Sc2CF2 (R-3m) by HSE06+D3(BJ) => calculated lowest direct bandgap 2.353 eV, harmonic average of the effective mass of holes over crystal directions 0.988 m₀
Co2FeB (Pnma), biaxially strained by +2.4% in the (010) plane by PBEsol+DMFT => calculated electronic band gap 0.00 eV
ScSeF (C2/m) by rev-vdW-DF2 => K_0 72 GPa
TaAsS (P4/nmm) by WC => density of states N(E) averaged over approximately E_F ± 0.2 eV 0.712 states/eV per atom